Calculated properties

VCoNi2 [P4/mmm] by BEEF-vdW (remark: doubtful: it includes the strain energy of another functional's geometry) → energy of mixing from VCo3 and VNi3 in the Pm-3m structure -27.66 meV/atom